ωB97M-V//PBE0-D3(BJ) predicts that the gas-phase reaction AlH2(NMe2) → AlH + HNMe2 (remark: not checked against measurements; the program warned about an electronic state) has a single-step barrier height in enthalpy at 298 K of 286.3 kJ/mol, a single-step Gibbs free energy barrier at 298 K and 1 bar of 283 kJ/mol, a single-step Gibbs free energy barrier at 500 K and 1 bar of 281 kJ/mol and a single-step Gibbs free energy barrier at 700 K and 1 bar of 280 kJ/mol.